{"formula": "beta-SrSi2", "case": "+2.4% strain along [001], no Poisson relaxation", "xc": "r2SCAN", "density of states within about 0.2 eV of the Fermi level [states/eV per atom]": 0.290, "energy relative to the unstrained cell [meV/atom]": 5.947, "uniaxial stress, positive in tension [GPa]": 3.499}
{"formula": "NiCu", "sg": "No. 221", "xc": "LDA", "remark": "doubtful", "density of states within about 0.2 eV of the Fermi level [states/eV per atom]": 1.216}
{"formula": "A15 V3Ga", "case": "(001) in-plane biaxial strain of +2%", "xc": "PBE", "density of states within about 0.2 eV of the Fermi level [states/eV per atom]": 1.706, "largest spin moment on one atom [μB]": 0.000, "energy relative to the unstrained cell [meV/atom]": 5.184, "mean in-plane stress, positive in tension [GPa]": 3.569}
{"formula": "Cs2Ba3Sr3", "sg": "R3m", "case": "-1% uniaxial strain along [0001]", "xc": "PBE", "density of states within about 0.2 eV of the Fermi level [states/eV per atom]": 1.670, "energy relative to the unstrained cell [meV/atom]": 0.466, "uniaxial stress, positive in tension [GPa]": -0.170}
{"formula": "Hf2V", "sg": "No. 164", "case": "at 1 GPa", "xc": "AM05", "density of states within about 0.2 eV of the Fermi level [states/eV per atom]": 1.044}
{"formula": "SbGaAs2", "sg": "No. 115", "xc": "PBE", "density of states within about 0.2 eV of the Fermi level [states/eV per atom]": 0.470, "mean Fermi velocity [10⁵ m/s]": 4.880}
{"formula": "TiNbGe2Si2", "sg": "No. 5", "case": "+1% strain along [100], no Poisson relaxation", "xc": "PBEsol", "density of states within about 0.2 eV of the Fermi level [states/eV per atom]": 0.279, "energy relative to the unstrained cell [meV/atom]": 1.456, "uniaxial stress, positive in tension [GPa]": 3.150}
{"formula": "Ru2Rh", "sg": "No. 63", "case": "(100) in-plane biaxial strain of -1%", "xc": "PBE", "density of states within about 0.2 eV of the Fermi level [states/eV per atom]": 0.815}
{"formula": "SnZn2Te3", "sg": "No. 139", "xc": "PBE", "density of states within about 0.2 eV of the Fermi level [states/eV per atom]": 0.304}
{"formula": "PtCu2Al3", "sg": "No. 123", "case": "shear strain of +3.38% between the [001] and [100] directions", "xc": "PBEsol", "density of states within about 0.2 eV of the Fermi level [states/eV per atom]": 0.264, "energy relative to the unstrained cell [meV/atom]": 4.375, "shear stress [GPa]": 3.158}
{"formula": "LaFeSi", "sg": "P4/nmm", "case": "at 15 GPa", "xc": "r2SCAN", "density of states within about 0.2 eV of the Fermi level [states/eV per atom]": 0.771}
{"formula": "CrFeBi2", "sg": "P-3m1", "xc": "r2SCAN", "density of states within about 0.2 eV of the Fermi level [states/eV per atom]": 0.693, "mean Fermi velocity [10⁵ m/s]": 4.215, "spin polarisation near the Fermi level [%]": -8.17, "largest spin moment on one atom [μB]": 3.487}
{"formula": "Pt2PdNiSi4", "sg": "No. 6", "case": "(100) in-plane biaxial strain of -2.4%", "xc": "PBEsol", "density of states within about 0.2 eV of the Fermi level [states/eV per atom]": 0.283}
{"formula": "Cu6Ir3Pt", "sg": "No. 187", "case": "at 8 GPa", "xc": "PW91", "density of states within about 0.2 eV of the Fermi level [states/eV per atom]": 0.899}
{"formula": "BaHgPb", "sg": "C2/m", "case": "+4.5% biaxial strain in the (001) plane", "xc": "r2SCAN", "remark": "doubtful", "density of states within about 0.2 eV of the Fermi level [states/eV per atom]": 0.230}
{"formula": "GeSi2C2Sn", "sg": "No. 156", "xc": "PBEsol", "density of states within about 0.2 eV of the Fermi level [states/eV per atom]": 0.139}
{"formula": "Fe4Co3Pd", "sg": "Cmmm", "xc": "PBE", "density of states within about 0.2 eV of the Fermi level [states/eV per atom]": 0.969, "spin polarisation near the Fermi level [%]": -69.50, "largest spin moment on one atom [μB]": 2.840}
{"formula": "NbW2CN2", "sg": "P-6m2", "case": "-1.2% uniaxial strain along [0001]", "xc": "LDA", "density of states within about 0.2 eV of the Fermi level [states/eV per atom]": 0.273, "energy relative to the unstrained cell [meV/atom]": 3.658, "uniaxial stress, positive in tension [GPa]": -9.663}
{"formula": "ZrTiNi2Si4", "sg": "Pm", "case": "+4.5% biaxial strain in the (010) plane", "xc": "WC", "density of states within about 0.2 eV of the Fermi level [states/eV per atom]": 0.364}
{"formula": "CoNi2Si6", "sg": "Immm", "case": "-1% biaxial strain in the (001) plane", "xc": "PBEsol", "density of states within about 0.2 eV of the Fermi level [states/eV per atom]": 0.141, "energy relative to the unstrained cell [meV/atom]": 2.730, "mean in-plane stress, positive in tension [GPa]": -3.492}
{"formula": "hexagonal WC", "sg": "P-6m2", "case": "at 10 GPa", "xc": "r2SCAN", "density of states within about 0.2 eV of the Fermi level [states/eV per atom]": 0.132}
{"formula": "PdPtNi6", "sg": "No. 123", "xc": "LAK", "density of states within about 0.2 eV of the Fermi level [states/eV per atom]": 1.104, "spin polarisation near the Fermi level [%]": -74.23, "largest spin moment on one atom [μB]": 0.945}
{"formula": "AgTlZn2H6", "sg": "No. 123", "case": "at 5 GPa", "xc": "PBEsol", "density of states within about 0.2 eV of the Fermi level [states/eV per atom]": 0.099}
{"formula": "NbSe2", "case": "freestanding sheet, uniaxial Δa/a0 = +3% at fixed transverse dimensions, with a the shortest lattice vector", "xc": "GFN1-xTB (tight binding)", "density of states within about 0.2 eV of the Fermi level [states/eV per atom]": 1.222, "energy relative to the unstrained cell [meV/atom]": 1.992, "uniaxial stress, positive in tension [N/m]": 0.805}